First-principles data

[PBE+D3(BJ)] In2SeTe (No. 8), Cm ordering, 41% unlike pairs: energy measured from that of the Cm ordering with an unlike-pair fraction of 48% = 0.004 meV per atom
[MS2] As7Ga5In2 (No. 8), Cm ordering, 38% unlike pairs (remark: doubtful: it includes the strain energy of another functional's geometry): energy measured from that of the Cm ordering with an unlike-pair fraction of 48% = 2.674 meV per atom